Formula  Symmetry  System  Method  Remark  Result
α-quartz SiO2  P3221  vacancy of O next to interstitial H, charge 0, spin 1/2, about C1 symmetry, nucleus: Si with 3 O at 1.62 to 1.64 Å, with the most spin  PBEsol on HSE06 geometries  this charge is never the stable one; the isotropic part lacks core polarization  Si-29 contact hyperfine constant -1121 MHz; anisotropic HF interaction constant b for ²⁹Si (defined by A∥ = a + 2b) -53.8 MHz
(2,4-dimethylpentadienyl)(ethylcyclopentadienyl)ruthenium adsorbed on amorphous Si2N2O with 1.7 NH2, 3.4 OH and 3.4 NH per nm²  -  undissociated, 0.85 molecules/nm²  HSE06-D3//r2SCAN+rVV10  not checked against measurements; one small patch, and a learned potential made the glass; the surface is metastable, as it has a lower form  adsorption energy, negative when adsorption is favourable -1.06 eV
β-Si₃N₄(0001) surface with 6.0 NH₂/nm² and 6.0 NH/nm²  -  reaction N-H* + N-SiHCl2* → (N)2SiHCl* + HCl (later ligand exchange; following N-H* + SiHCl3 → N-SiHCl2* + HCl; the grafted Si is bonded to one NH of the surface), periodic surface cell, 1.50 nm²  r2SCAN+rVV10  the saddle covers only a later part of the step  Bader charge on the reacting H atom in the transition state 0.49 e; Bader charge on the reacting Si atom in the transition state 3.05 e; Bader charge on the reacting Cl atom in the transition state -0.77 e
H-covered GaP(001)-2×2  -  reaction InCH3(g) + H* → InH(CH3)* (insertion in a surface bond) at a surface P atom, one H atom per surface dimer, 1.18 nm² supercell  transition-state theory on RPBE//r2SCAN+rVV10  not checked against measurements  log10 r (r in s⁻¹ per free site), from the gas phase at 1 Torr and 400 °C -1.1; log10 r (r in s⁻¹ per free site), from the gas phase at 1 Torr and 550 °C -0.3; log10 r (r in s⁻¹ per free site), from the gas phase at 1 Torr and 700 °C 0.2
3C-carborundum  -  In substitutional on C  r2SCAN meta-GGA  this charge state isn't settled  Bader charge of the In atom in charge state +3 0.07 e; Bader charge of the In atom in charge state +2 -0.13 e; Bader charge of the In atom in charge state +1 -0.29 e
H₂ on the bare molybdenum (110) surface  -  undissociated, 0.89 molecules/nm²  vdW-DF2  the same calculation in r2SCAN+rVV10 missed its lab check; at best metastable, as a reacted form is lower in r2SCAN+rVV10  adsorption energy, negative when adsorption is favourable -0.14 eV
extra H atom at an interstitial site near the amorphous HfO₂/amorphous SiO₂ interface  -  z = 0.8 Å into a-SiO₂ (z = 0 at interface 1), nearest bonded atoms 1 O at q = +1 and 1 Hf at q = -1  HISS  one site in one model; includes a wider rearrangement of the stack; the H stays a proton, with its electrons on the stack's own atoms; not converged with the cell's size; the same calculation in HSE06 missed its lab check  effective U for charge state 0 -2.73 eV
amorphous Ga-Zn-O with Ga:Zn = 1:2  -  Zn atom (bonded to 4 O; 3.97 Å from the defect) at interstitial H (charge -1; as H on metal; nearest metals Zn at 1.7 Å, Zn at 1.7 Å, Zn at 2.8 Å, Ga at 2.8 Å and Zn at 3.1 Å)  r2SCAN meta-GGA  such values missed their lab check; a learned potential made the glass; usually not the lowest form at this charge  ⁶⁷Zn quadrupole coupling C_Q (eQV_zz/h) -22.4 MHz; asymmetry parameter η of the electric field gradient tensor 0.54
amorphous In-Ga-Zn oxide (In:Ga:Zn = 1:3:2)  -  O atom (bonded to 2 In and 1 Ga at 1.82 to 2.23 Å), defect-free, quenched sample 3  r2SCAN with semicore states  such values missed their lab check; a learned potential made the glass  ¹⁷O quadrupolar coupling constant C_Q 4.00 MHz
metallic silver (Ag)  #225  Sc_Ag at the (111) intrinsic stacking fault  r2SCAN (VASP)  not checked against measurements  segregation energy at the site closest to the fault plane (negative = bound) 0.006 eV; E_seg at the most stable site near the fault, negative for binding 0.000 eV
the gas-phase dissociation PdF4 → PdF3 + F  -  -  ωB97M-V//ωB97X-D3(BJ)  not checked against measurements  bond dissociation energy (BDE) at 0 K 1.41 eV
gas-phase reaction Co(CO)2(NO)(NMe3) → Co(CO)2(NO) + NMe3  -  -  PBE0-D3(BJ)  this method missed its lab check  ΔH_diss(298 K) of the bond 105.8 kJ mol⁻¹; ΔS(298 K, 1 bar) for the reaction 175 J/(mol K)
(2×2)-O_hcp/Ru(0001) at θ_O = 0.25  -  intact adsorbed TaF5, adsorbed at an areal density of 0.99/nm²  r2SCAN on r2SCAN+rVV10 geometries  -  surface work function in the presence of the adsorbate 5.89 eV
[Zn(C₆H₅O₃)(H₂O)₄]⁺ dissolved in water  -  octahedral, singlet, ligand bound by 1 carbonyl O and 1 phenolic O; ligand, in any protonation state: maltolate  ωB97M-V/SMD//B3LYP-D4 with no outer waters  -  intrinsic atomic orbital (IAO) charge of the Zn atom 1.56 e; intrinsic atomic orbital charge on the maltolate ligand -0.80 e; mean q_IAO per H₂O ligand 0.06 e; partial charge on the most positive H atom from intrinsic atomic orbital analysis 0.434 e
COOH(a) → CO₂(a) + H(a) on the Al-terminated (100) face of RuAl  -  -  harmonic transition-state theory on rev-vdW-DF2  this method missed its lab check on barriers  200 °C forward rate constant, log10(k/s⁻¹) 0.7; 300 °C forward rate constant, log10(k/s⁻¹) 2.7; 400 °C forward rate constant, log10(k/s⁻¹) 4.1; log10 of the reverse reaction rate per site in s⁻¹ at unit coverages and 300 °C -3.9
InGaZnO4 (R3m) with Lu on 6.25% of the Zn sites (7.7×10²⁰ cm⁻³)  -  crystal with Ga and Zn in separate layers, periodic array of neutral dopants, at the undoped r2SCAN lattice, no spin-orbit coupling  TASK on r2SCAN geometries  the same calculation in HSE06 missed its lab check  Fermi level position above the VBM 3.632 eV; doping-induced increase in optical bandgap 0.963 eV; conduction-electron optical mass m_opt 0.403 m0; unscreened free-carrier plasma energy 1.62 eV